With rev-vdW-DF2, we obtain for Zr on the Hf site (Zr_Hf) in Sc-Hf-Co-Zn compound ScHfCoZn (P4mm) (25% Zr doping) (remark: doubtful) a net spin magnetic moment per cell of 1.035 μB and a largest local spin magnetic moment μ_spin of 0.307 μB.

With OFR2, we obtain for Ti on the Y site (Ti_Y) in Y3MoO6 (yttrium molybdenum oxide) (R-3) (16.7% Ti doping) (remark: doubtful: the moment doesn't fit the electron count, so bands are partly filled on this k-mesh) a net spin magnetic moment per cell of 6.006 μB and a largest local spin magnetic moment μ_spin of 2.333 μB.

With rev-vdW-DF2, we obtain for a neutral vacant As site (Va_As) in AsB2P (Cm) (36-atom supercell under +1.2% (10-10) biaxial strain ({211} of the parent cubic lattice)) a net spin magnetic moment per cell of 0.998 μB and a largest local spin magnetic moment μ_spin of 0.220 μB.

Calculations on a neutral vacant Y site (Va_Y) in GeMnO5Y (P-1) (32 atoms per supercell) with r2SCAN yield a net spin magnetic moment per cell of 1 μB and a largest local spin magnetic moment μ_spin of 3.026 μB.

Calculations on S on the O site (S_O) (3-fold site) in MgNi4O8 (magnesium nickel oxide) (R-3m) (1 of 16 replaced) with optPBE-vdW (remark: not the ground state) yield a net spin magnetic moment per cell of 3.963 μB and a largest local spin magnetic moment μ_spin of 1.561 μB.

Calculations on the Fe-Ir-Rh compound FeIr3Rh12 (P4/mmm) with r2SCAN yield a net spin magnetic moment per cell of 4.189 μB and a largest local spin magnetic moment μ_spin of 3.414 μB.

Calculations on a neutral vacant Sn site (Va_Sn) in Na2MnSnSe4 (sodium manganese tin selenide) (I-4) (32 atoms per supercell) with LDA yield a net spin magnetic moment per cell of 0.002 μB and a largest local spin magnetic moment μ_spin of 3.622 μB.

Calculations on a neutral Pt vacancy (site 1 of 2) in MoVPt2Se8 (P2) (24-atom cell) with r2SCAN+rVV10 yield a net spin magnetic moment per cell of 0.004 μB and a largest local spin magnetic moment μ_spin of 0.478 μB.